Simulation summary

When a Ta atom (bonded to 4 N, and to O of the surface) of intact adsorbed Ta(NtBu)(NMe2)3 on hydroxylated α-Al2O3(0001), with 15.3 bridging OH per nm² (coverage 0.73 per nm²) is calculated with HSE06 ΔSCF on r2SCAN+rVV10 geometries (remark: its lab check passed, but had no case like this; its calibration, in a metal, may not carry over; less sure for a transition metal in a compound), the Ta 4f7/2 binding energy (referenced to the vacuum level of the adsorbate-free surface, calibrated to one measured line) is 28.44 eV.
We ran harmonic transition-state theory on rev-vdW-DF2 on the reaction Rh(CH2CHCHCH2)(Cp)* + O* → Rh(cyclo[CCHCHCHCH])(CH2CHCHCH2)* + OH* on Rh(211) precovered with 7.9 O per nm² (lateral cell area: 1.78 nm²) (remark: this method missed its lab check on clean surfaces' barriers; the layer rearranges into a higher form than its reference, and a lower one may exist; the barrier may be too high, as the path starts above the reactants' lowest state; the surface itself rearranges; may be too fast, as any rise to the separated fragments isn't counted) and found that its log10 of the forward reaction rate per site in s⁻¹ at unit coverages and 200 °C is -6.0, its log10 of the forward reaction rate per site in s⁻¹ at unit coverages and 300 °C is -2.6 and its log10 of the forward reaction rate per site in s⁻¹ at unit coverages and 400 °C is -0.3.
We ran optB88-vdW//rev-vdW-DF2 on Ru(tmm)(CO)3 adsorbed on Ru(10-15) precovered with 2.4 tmm per nm² (1.69 nm² cell, tmm: trimethylenemethane) (remark: the same calculation in rev-vdW-DF2 missed its lab check on clean surfaces; a ligand is bound by another atom than usual) and found that its adsorption energy ΔE_ads (exothermic negative) is -2.95 eV.
When a Ga atom (bonded to 4 O at 1.78 to 1.96 Å) in glassy Ga2O3 (undefected host, quenched structure no. 6) is calculated with r2SCAN (remark: such values missed their lab check; a learned potential made the glass), the C_Q(⁷¹Ga) is 33.8 MHz and the EFG asymmetry parameter η is 0.57.
We ran r2SCAN on HSE06 geometries on F on O's site next to Ge on Zr's site in monoclinic ZrO2 (P21/c) (charge 0, spin 1/2, on the O site with 3 Zr at a mean 2.09 Å, about C1 symmetry, nucleus: F with 2 Zr at 2.10 to 2.22 Å, part of the defect, 2.48 Å from the atom with the most spin) (remark: this charge is never the stable one; in a test radical the isotropic part was over 25% off the all-electron value) and found that its isotropic ¹⁹F hyperfine coupling constant is 309 MHz and its anisotropic ¹⁹F hyperfine constant b (A∥ = a + 2b) is 43.7 MHz.
When an additional H atom in a-Cu60Zr40 (averaged over supercells, no ZPE correction) is calculated with PBEsol on rescaled r2SCAN geometries (remark: the same calculation in r2SCAN missed its lab check on diffusion barriers; for H in metallic glasses such barriers are mostly above the measured ones; a learned potential made the glass), the permeation activation energy (per atom, referenced to gas-phase H2) is -0.22 eV and the diffusion activation energy is 0.75 eV.
When the reaction Ga-O-H* + ZnEt2 → Ga-O-ZnEt* + C2H6 (next cycle's ligand exchange; following O-H* + GaMe3 → O-GaMe2* + CH4 and then O-GaMe2* + H2O → O-GaMe(OH)* + CH4 and then O-GaMe(OH)* + H2O → O-Ga(OH)2* + CH4; the grafted Ga is bonded to one O and one OH of the surface) on α-cristobalite SiO2(101) with 4.9 single silanols per nm² (1.63 nm² cell) is calculated with transition-state theory on r2SCAN+rVV10 (remark: this method missed its lab check on barriers; the starting surface has a lower form), the log10 of the barrier-crossing rate in s⁻¹ per vacant site from the gas phase at 100 °C and 1 Torr is -1.0, the log10 of the barrier-crossing rate in s⁻¹ per vacant site from the gas phase at 200 °C and 1 Torr is -0.7, the log10 of the barrier-crossing rate in s⁻¹ per vacant site from the gas phase at 300 °C and 1 Torr is -0.5, the log10 of the barrier-crossing rate in s⁻¹ per vacant site from the gas phase at 400 °C and 1 Torr is -0.3, the decadic logarithm of the unimolecular rate constant (s⁻¹) for reaction of the adsorbed complex at 100 °C is 1.7 and the decadic logarithm of the unimolecular rate constant (s⁻¹) for reaction of the adsorbed complex at 200 °C is 4.1.
We ran r2SCAN on HSE06 geometries on an Os_Ti center in rutile TiO2 (P42/mnm, No. 136) (charge +2, spin 1, about C2h symmetry, nucleus: Ti with 6 O at 1.92 to 2.01 Å, 3.6 Å from the atom with the most spin, mean of 2 alike) (remark: hardly checked against measurements for such a metal; in a test radical the isotropic part was over 25% off the all-electron value) and found that its isotropic hyperfine parameter a for ⁴⁷Ti is -1.36 MHz and its ⁴⁷Ti anisotropic hyperfine coupling b (A∥ = a + 2b) is -0.23 MHz.
We ran HSE06-D3(BJ)//r2SCAN+rVV10 on a neutral Zn atom on Al's site in clean AlN(11-20) (1.07 nm² cell) (remark: its k-points omit Γ, so the gap may be too wide) and found that its theoretical gap of the thin slab with its surface states (with Zn in the third atomic layer) is 0.94 eV, its highest occupied level of the slab (with Zn in the third atomic layer, relative to vacuum) is -6.58 eV and its lowest unoccupied level of the slab (with Zn in the third atomic layer, relative to vacuum) is -5.63 eV.
When a (111)-oriented SrTiO3/CaZrO3 perovskite superlattice (alternating 2 and 2 cation layers, stress-free, SG R3 (No. 146), pseudocubic a ≤ b ≤ c) is calculated with PBEsol (remark: the same calculation in r2SCAN+rVV10 missed its lab check; the cell is polar, so this may be a frozen ferroelectric's response; omits the quantum motion that keeps real SrTiO3 non-polar), the soft TO mode frequency for E ∥ b is 187 cm^-1, the soft-mode frequency (E ∥ c) is 187 cm^-1 and the c-axis soft-mode contribution normalized to the c-axis ionic dielectric constant is 0.11.
We ran DD-r2SCAN on a Mn_Al center in AlN (spin-polarized, total moment 3 μB at charge state +1 and 4 μB at charge state 0) (remark: such barriers missed their lab check, and real ones can be far lower) and found that its Marcus activation energy for hole capture by the defect in charge state 0 is 0.21 eV.
We ran PBEsol on HSE06 geometries on the N_i–S_Si center in Si (charge 0, spin 1/2, about Cs symmetry, nucleus: Si with 1 S at 2.30 Å and 3 Si at 2.34 to 2.35 Å, 3.9 Å from the atom with the most spin) (remark: the cell is far too small for this state) and found that its site spin magnetisation (Voronoi-cell integration) is 0.056 electrons.
We ran r2SCAN ΔSCF on an O atom (neighbours Ga at 1.83 Å (which has 4 O), Zn at 2.01 Å (4 O), In at 2.11 Å (4 O); 2.61 Å from the defect) at an O vacancy holding one H (charge -1; as H on metal; the missing O was bonded to 1 In, 1 Ga and 1 Zn; nearest metals Ga at 1.7 Å, Zn at 1.7 Å, In at 2.4 Å, Ga at 2.6 Å and In at 2.9 Å) in amorphous InGaZnO4 (remark: not checked against measurements; a learned potential made the glass; it may ionize in a larger cell; metals trap two of the electrons, and in HSE06 such forms are almost never as stable as charge +1; without the cell's charged background, about 0.2 eV higher per unit of positive charge) and found that its core-electron binding energy shift ΔCEBE of O 1s from the O mean in the defect-free film is 0.09 eV.
We ran r2SCAN on an O atom (bonded to 1 Ga and 2 Zn; 3.97 Å from the defect) at interstitial H (charge +1; as a hydroxyl; nearest metals Ga at 2.3 Å, Ga at 2.4 Å, Ga at 2.6 Å, Zn at 2.6 Å and Zn at 3.0 Å) in amorphous gallium zinc oxide with an atomic Ga:Zn ratio of 2:1 (remark: such values missed their lab check; a learned potential made the glass) and found that its ¹⁷O NMR quadrupolar coupling parameter C_Q is 5.02 MHz and its EFG asymmetry parameter η is 0.20.
We ran PBEsol on the band of the bend of OH bonded to Hf (one mode per cell) at the reacting site before the step O-H* + Si2Cl6 → O-Si(SiCl3)Cl2* + HCl (SiCl3 = trichlorosilyl) on hydroxyl-terminated monoclinic HfO2(-111) with 2.3 terminal and 2.3 bridged OH per nm² (A_cell = 1.3 nm²) (remark: not checked against measurements; rough, from few k-points) and found that its in-plane infrared intensity Ix + Iy per cell is 74 km/mol.
When the N_O–F_O center in ZrSiO4 (I41/amd, No. 141) (charge +1, spin 1/2, about Cs symmetry, nucleus: O with 1 Si at 1.63 Å and 2 Zr at 2.12 to 2.30 Å, 2.78 Å from the atom with the most spin, mean of 2 alike) is calculated with HSE06, the spin-up minus spin-down p occupation in the atom's PAW sphere is 0.021 electrons.
When one Ne atom on suspended graphene containing a double vacancy with its 4 rim C atoms replaced by N (at the penetration transition state) is calculated with r2SCAN+rVV10, the highest harmonic vibrational frequency of the guest (sheet fixed) is 466 cm^-1, the 2nd largest harmonic wavenumber from the guest-only partial Hessian (sheet frozen) is 447 cm^-1 and the wavenumber of the imaginary mode along the path with the sheet atoms held in place is 238 cm^-1.
We ran PBEsol on C diffusion along the coincidence interface of Cu(111) with O-terminated α-quartz SiO2(0001) (matched at 4:1 surface cells, rotated by 0°, SiO2 strained by 2.8% and 2.8%) (remark: the same calculation in r2SCAN missed its lab check; an idealized interface) and found that its activation energy Q for diffusion parallel to [-101], incl. any defect formation is 1.01 eV, its activation energy Q for diffusion parallel to [1-21], incl. any defect formation is 1.01 eV, its minimum activation energy over directions, referenced to bulk diffusion is -0.19 eV and its activation energy of the triple product sδD_gb minus that of bulk diffusion (easiest direction) is -1.13 eV.
We ran PBEsol at r2SCAN's lattice on the Si_N–Ge_Si center in beta-Si3N4 (Cs geometry, charge q = +2) and found that its ⟨d(Si–N)⟩ over 3 N neighbors of the defect Si is 1.708 Å.
We ran r2SCAN on an O atom (bonded to 1 In and 2 Ga; 2.90 Å from the defect) at an O vacancy holding one H (charge -1; as H on metal; the missing O was bonded to 1 In and 2 Ga; nearest metals Ga at 1.8 Å, In at 2.1 Å, Ga at 2.4 Å, In at 3.0 Å and Ga at 3.6 Å) in amorphous indium gallium oxide with an atomic In:Ga ratio of 1:2 (remark: not checked against measurements; a learned potential made the glass; it may ionize in a larger cell; metals trap two of the electrons, and in HSE06 such forms are almost never as stable as charge +1; without the cell's charged background, about 0.2 eV higher per unit of positive charge; with the core hole its sign may differ) and found that its O 1s binding energy shift in the initial-state approximation, relative to the O mean in the pristine film is -0.19 eV and its O 1s binding energy shift in the initial-state approximation, relative to the same atom without the defect is -0.21 eV.
We ran RPBE on r2SCAN geometries on substitutional Si on the Nb site in amorphous NbN (sample mean, one value per site) (remark: not checked against measurements; a learned potential made the glass) and found that its E_sub (vs. bulk Si and bulk Nb) is 1.84 eV.
When a Si vacancy near the interface of nitrided SiO2 on Si(110) (2.7 Å into the Si from interface 1, at a site bonded to 4 Si) is calculated with HISS (remark: one site in one model; a nearby site is lower; a lower state of another sort isn't counted; the defect moves or rebonds away from this site; includes a wider rearrangement of the stack; its rebonding leaves an atom further out short of a bond; not converged with the cell's size; the same calculation in HSE06 missed its lab check), the defect effective U parameter centered on charge state +1 is 0.65 eV and the defect effective U parameter centered on charge state 0 is 1.05 eV.
When an O atom (bonded to 4 In; 3.85 Å from the defect) at interstitial H (charge -1; as H on metal; nearest metals In at 1.8 Å, In at 2.0 Å, In at 2.1 Å, Ga at 3.2 Å and In at 3.5 Å) in amorphous indium gallium oxide with an atomic In:Ga ratio of 2:1 is calculated with r2SCAN (remark: such values missed their lab check; a learned potential made the glass; usually not the lowest form at this charge), the ¹⁷O NMR quadrupolar coupling parameter C_Q is 2.42 MHz and the EFG asymmetry parameter η is 0.38.
When antipolar orthorhombic Pbca ZrO2 with a titanium cation fraction of 12.5% (polar-phase (001) in-plane lattice, ε∥ = 0%, this phase in its lowest-energy epitaxial orientation, single quasirandom Zr28Ti4O64 supercell) is calculated with HSE06 on r2SCAN+rVV10 geometries (remark: not checked against measurements), the theoretical E_gap (counting any defect levels) is 4.6 eV.